DFT results

Compound & Symmetry & System & Theory & Remark & Result \\
\hline
InGaZnO4 & P2/m & vanadium (V, which isn't a vacancy) on Ga's site, with its cations ordered, net spin 0 μB at charge +2 and 1 μB at charge +1 & r²SCAN & from an extrapolated curve; such values missed their lab check & relaxation energy (charge +1, from the geometry of charge +2) 1.01 eV; Huang Rhys factor (charge +1, from the geometry of charge +2) 26 \\
reaction cyclo[CCHCHCHCH]* → cyclo[CCCHCHCH]* + H* on Al3Ta(110) & - & - & non-spin-polarized r2SCAN+rVV10//rev-vdW-DF2 & the same calculation in rev-vdW-DF2 missed its lab check; these minima needn't be the lowest & forward barrier from the local minimum just before the transition state 1.238 eV; reverse barrier from the local minimum just after the transition state 0.274 eV \\
formation of Mo(HCl)(NH₂)Cl₂* from Mo(NH₃)Cl₃* on the Mo/N-terminated (001) surface of β-Mo₂N & - & - & harmonic transition-state theory on rev-vdW-DF2 & this method missed its lab check on barriers; the surface itself rearranges; the barrier may be far too high, as the path may not begin at the reactant's lowest pose; only an estimate, as no saddle converged & log10 of the forward rate constant in s⁻¹ (200 °C) -2.7; log10 of the forward rate constant in s⁻¹ (300 °C) 0.1; log10 of the forward rate constant in s⁻¹ (400 °C) 2.1; log10 of the backward rate constant in s⁻¹ (300 °C) 10.0 \\
gas-phase dissociative electron attachment e⁻ + SiH2(iPr) → SiH(iPr)⁻ + H & - & - & CCSD(T)//ωB97X-D3(BJ) & not checked against measurements & thermochemical threshold energy at 0 K 2.00 eV \\
alpha-quartz SiO2 & P3221 & As on Si's site next to C on O's site, charge -1 & r²SCAN & such values missed their lab check & initial-state O 1s binding-energy shift from the perfect crystal (one atom 3.6 Å from the defect's centre) -0.88 eV; initial-state O 1s binding-energy shift from the perfect crystal (one atom 3.7 Å from the defect's centre, the lower in value of 2 sorts there) -0.86 eV; initial-state O 1s binding-energy shift from the perfect crystal (one atom 3.7 Å from the defect's centre, the higher in value of 2 sorts there) -0.75 eV; initial-state O 1s binding-energy shift from the perfect crystal (one atom 3.9 Å from the defect's centre) -0.85 eV \\
gas-phase fragmentation pathway [NbS]⁺ → [S]⁺ + Nb & - & - & ωB97M-V//ωB97X-D3(BJ) & not checked against measurements & dissociation energy at 0 K 8.43 eV \\
gas-phase dissociative electron attachment e⁻ + Si(CH2SiMe3)F3 → SiF3⁻ + CH2SiMe3 & - & - & ωB97M-V//ωB97X-D3(BJ) & not checked against measurements & thermochemical threshold energy at 0 K 1.96 eV \\
bare W(110) slab & - & reaction PhCOOH → C7H5O2* + H* (by C-H scission; PhCOOH = benzoic acid), cell footprint 1.13 nm² & r2SCAN+rVV10 & - & Bader charge of the reacting W atom at the transition state 0.35 e; Bader charge of the reacting C atom at the transition state -0.47 e; Bader charge of the reacting H atom at the transition state -0.16 e \\
first transition state in the aqueous cleavage of the Si-O bond of SiF2-O in the ring SiF2O(SiH2O)3 (a cluster model of SiO2) by water (helped by H3PO4) & - & 3 further explicit waters, etchant at 1 mol/L, associative path; at this point: Si-O forms & ωB97M-V/SMD//B3LYP-D4 & - & Si-O Wiberg bond order (bond to the leaving group) 0.73; intrinsic atomic orbital charge on the central Si 2.01 e; intrinsic atomic orbital charge on the leaving O -1.01 e; Si-O Wiberg bond order (forming bond) 0.23 \\
orthorhombic Y₅Ge₄ & Cmce & relaxed using the r2SCAN functional, b the shortest axis and a the longest & GGA-PBEsol & - & ballistic conductance per area (across the (001) plane) 0.269 ×10¹⁵ S/m²; ballistic conductance per area (across the (100) plane) 0.0900 ×10¹⁵ S/m²; ballistic conductance per area (across the (010) plane) 0.259 ×10¹⁵ S/m²; ballistic conductance per area (across the (110) plane) 0.235 ×10¹⁵ S/m²; ballistic conductance per area (across the (101) plane) 0.248 ×10¹⁵ S/m²; ballistic conductance per area (across the (011) plane) 0.274 ×10¹⁵ S/m² \\
ZrO₂ (polar orthorhombic, Pca2_1) co-doped with La on 6.25% and Al on 6.25% of cation sites, with charge-compensating vacancies on 3.12% of the O sublattice & - & fully relaxed, one Zr₂₈La₂Al₂O₆₂ special quasirandom structure (SQS), single-domain, x_1 along the long axis and x_3 along P, with P referenced to fluorite & r2SCAN+rVV10 & the polar phase is strongly distorted & clamped-ion piezoelectric constant e33 0.49 C/m²; internal-strain part of the piezoelectric constant e33 -2.08 C/m²; clamped-ion elastic constant C33 423 GPa \\
aqueous [Cu(C6H4O2)(H2O)2] & - & tetrahedral, doublet, ligand bound by 2 phenolic O; ligand, in any protonation state: catecholate & ωB97M-V/SMD//B3LYP-D4 with 12 explicit outer waters & a ligand is largely a radical, so the oxidation state is only formal & total intrinsic atomic orbital charge on the outer waters -0.05 e \\